DFT results

vdW-DF gives a GaIn2N3(10-10) slab (P-3m1) (11.0-Å-thick slab) (remark: doubtful: it includes the strain energy of another functional's geometry) a surface energy σ of 1.6 J/m².
mBEEF predicts that Cr3Fe2Al6 (Immm) (remark: doubtful: it includes the strain energy of another functional's geometry) has a formation energy referenced to the Immm phases of Fe5Al6 and Cr5Al6 of 2.064 meV per atom.
r²SCAN predicts that Pb2SSeSn2Te2 (Pmm2) has a mass per unit volume of 6.846 g/cc, a mean NN distance of 2.977 Å, an a-axis length of 4.364 Å, a unit-cell parameter b of 6.290 Å, a c-axis length of 8.996 Å and a mean Se–neighbor distance (6 nearest neighbors) of 3.088 Å.
GGA-PBEsol gives tin on the germanium site in BaGeNi2 (P63/mmc) (site fraction 1/8) a substitutional energy of 0.5 eV.
PET-OMat-S (machine-learned potential) gives ordered Hf0.75Ti0.25C (Cmce) a G_Hill of 138.9 GPa, a Young's modulus E in the Hill approximation of 342.5 GPa, a highest Γ-point phonon frequency of the simulation cell of 679.4 cm^-1, a formation energy referenced to the P63/mmc phases of TiC and HfC of 29.34 meV per atom, a Poisson's ratio from the Hill-averaged bulk and shear moduli of 0.233 and a polycrystalline P-wave velocity of 6.208 km/s.
HISS gives a CuGa3Sc2(11-20) slab (P3m1) (8.4-Å-thick slab) a N(E) within ~0.2 eV of EF of 0.385 states/eV per atom.
r²SCAN predicts that the (100) surface of In4PAs2Sb (I-42m) (15.4 Å film) has a computed band-gap energy of 0.0 eV.
r2SCAN+SOC gives SnTa5 (Cmmm) a N(E) within ~0.2 eV of EF of 0.651 states/eV per atom.
TASK gives a sheet of NbPtS2Se2 (Pm) (2 layers) a N(E) within ~0.2 eV of EF of 0.518 states/eV per atom.
r2SCAN+rVV10 predicts that a CuGaLaNi(11-20) slab (R3m) (4.2-Å-thick slab) has a work function Φ of 3.8 eV.
GGA-PBEsol predicts that the (100) surface of SrMg2InSn (I4mm) (11.7 Å film) has a N(E) within ~0.2 eV of EF of 0.335 states/eV per atom.
r²SCAN predicts that Zn3BN3 (P4/mmm) has a R(589 nm) of 17.52 %, a n at 589 nm of 2.430, a 589 nm extinction coefficient of 0.135, a n at 193 nm of 2.618 and a 193 nm extinction coefficient of 1.486.